crystal & space group & system & theory & tensile surface stress averaged over directions [N/m] \\
\hline
titanium rhodium silicide (TiRhSi) & Pnma & (001) facet, terminated by Rh over Si & r²SCAN & 3.0 \\